Simulation summary

Compound; Space group; System; Method; Calculated band gap [eV]
BaIr4Si4; I4/m; (001) surface, 4.1 Å film; r2SCAN; 0.0